Q: What does LAK give for reidite (ZrSiO4) [I41/a] (remark: doubtful)?
A: The electron band mass is 3.88 mₑ.

Q: What does PET-OMat-S (machine-learned potential) give for Cu3NbS3Se [R3m]?
A: The atomic volume is 21.5 Å³ per atom.

Task: estimate the r2SCAN result for ZrNi4Zn2Ge [P4/mmm].
Answer: B0 163 GPa

Task: estimate the GLLB-SC result for SbAs5S3Se6 [Cm] (uniaxial [100] strain of +3%, laterally clamped).
Answer: calculated Eg (direct) 1.043 eV

Q: What does r2SCAN give for Rb2NbVS4 [P-6m2] (remark: without LO-TO splitting)?
A: The highest-frequency Γ mode without LO–TO splitting is 413 cm^-1.

Task: estimate the PBEsol result for BaRhO6Br [P312] (remark: doubtful).
Answer: static dielectric constant ε0 20.0

Task: estimate the PBEsol result for V3Hf4Ga [Pmmm].
Answer: DOS within ~0.2 eV of EF 1.411 states/eV per atom, spin polarization P close to the Fermi level -20.22 %, largest single-site spin moment (m_max) 1.490 Bohr magnetons, MCA energy (positive for easy-axis anisotropy) 0.253 meV atom⁻¹ and MCA energy density (+ easy axis, − easy plane) 2.319 MJ/m³

Task: estimate the PBEsol result for ZrMg2Ga [I4/mmm] (keeping the ZrIn2Ga lattice).
Answer: DOS within ~0.2 eV of EF 1.060 states/eV per atom and mean magnitude of the group velocity on the Fermi surface 3.026 10⁵ m/s

Task: estimate the HSE06 result for CsKRhF6 [P3m1] (strained +3% in shear between [0001] and [1-100]).
Answer: calculated energy band gap 2.25 eV

Task: estimate the LAK result for Ta4VW [P4mm].
Answer: calculated energy band gap 0.00 eV

Task: estimate the LDA result for ordered H3In0.5Ga0.5NF3 [Cm] (under biaxial strain of -2% in the (001) plane).
Answer: electron band mass 0.56 mₑ

Q: What does PBEsol give for MgCoSn [P4/nmm] (on the lattice of MgCoGe)?
A: The mean nearest-neighbour distance is 2.532 Å and the ⟨dNN⟩ (Sn site, 4-fold coordination) is 2.490 Å.

Q: What does HSE03 give for BaNbB4 [P6/mmm] (keeping the CaNbB4 lattice)?
A: The DOS within ~0.2 eV of EF is 0.293 states/eV per atom.

Q: What does WC give for MnPd5P [P4/mmm] (on the lattice of MnNi5P)?
A: The DOS within ~0.2 eV of EF is 0.232 states/eV per atom, the spin polarization P close to the Fermi level is 63.68 % and the largest single-site spin moment (m_max) is 3.406 Bohr magnetons.

Q: What does MS0 give for Ta2MoS2Se4 [P3m1]?
A: The reflectance at 589 nm is 32.38 %, the refractive index at 589 nm is 3.563, the extinction coefficient at 589 nm is 0.506, the refractive index at 193 nm is 2.108 and the extinction coefficient at 193 nm is 2.364.

Q: What does r2SCAN give for PbSnZnSe3 [I4mm] (3 GPa) (remark: doubtful: the average over energy may be far from the value at the Fermi level itself, and can even change the other way)?
A: The DOS within ~0.2 eV of EF is 0.097 states/eV per atom.

Q: What does LDA give for ordered Ba0.5Ca0.5AgAs [P-3m1] (ε_[11-20] = +1.5%, uniaxial) (remark: doubtful: the gap is so narrow that the bands may be crossed or inverted)?
A: The calculated energy band gap is 0.04 eV.

Task: estimate the HSE06 result for TiRh4Zn2Ge [P4/mmm].
Answer: softest optical mode frequency at q = 0 (negative if unstable) 123.6 cm^-1

Q: What does r2SCAN give for Zr4N2SbS [P-6m2]?
A: The mass per unit volume is 7.000 g/cm^3, the mean nearest-neighbour distance is 2.429 Å, the unit cell dimension a is 3.447 Å, the c-axis length is 12.61 Å and the ⟨dNN⟩ (N site, 6-fold coordination) is 2.299 Å.

Task: estimate the r2SCAN result for In2Ga3AlAs6 [P2].
Answer: unit cell dimension a 5.806 Å, unit-cell parameter b 5.832 Å, c-axis length 9.160 Å, mass per unit volume 5.166 g/cm^3 and mean nearest-neighbour distance 2.489 Å

Task: estimate the PET-OMat-S (machine-learned potential) result for SrVF6 [Fm-3m] (remark: without LO-TO splitting).
Answer: highest-frequency Γ mode without LO–TO splitting 611 cm^-1

Task: estimate the AM05 result for Pd2AuAl [P4/mmm].
Answer: E_f -0.62 eV atom⁻¹

Task: estimate the PBEsol result for Cu3AuS2 [R32] (ε_[0001] = +3%, uniaxial).
Answer: atomic volume 18.5 Å³ per atom

Q: What does LDA give for MoIrRu3Ni3 [P-4m2] (keeping the MoIrCo3Ni3 lattice)?
A: The DOS within ~0.2 eV of EF is 0.957 states/eV per atom.

Q: What does PBEsol give for elpasolite Cs2NaYBr6 [Fm-3m] (under biaxial strain of +0.8% in the (001) plane)?
A: The total energy per atom referenced to zero strain is 0.461 meV atom⁻¹ and the mean in-plane normal stress in the tension-positive convention is 0.313 GPa.

Task: estimate the HSE06 result for pyrite platinum pernitride (uniaxial [001] strain of +1.5%, laterally clamped).
Answer: calculated Eg (direct) 2.697 eV, total energy per atom referenced to zero strain 5.237 meV atom⁻¹ and uniaxial normal stress (compression negative) 11.99 GPa

Task: estimate the DD-RSH-CAM result for H3PO4 [Cm] (at 1 GPa).
Answer: calculated Eg (direct) 11.37 eV

Task: estimate the vdW-DF-cx result for Pt7Ge2Si2 [P3m1].
Answer: calculated energy band gap 0.00 eV

Task: estimate the rev-vdW-DF2 result for Sn2GeTe6 [P-3m1].
Answer: E_f -0.08 eV atom⁻¹

Task: estimate the HSE06 result for Cr6N [P-31m].
Answer: DOS within ~0.2 eV of EF 0.601 states/eV per atom

Task: estimate the HSE06 result for ZnMn2TiO6 [R3] (under biaxial strain of +0.75% in the (0001) plane).
Answer: atomic volume 10.4 Å³ per atom

Task: estimate the PBEsol result for Y2ScAlO6 [C2/m].
Answer: B0 181 GPa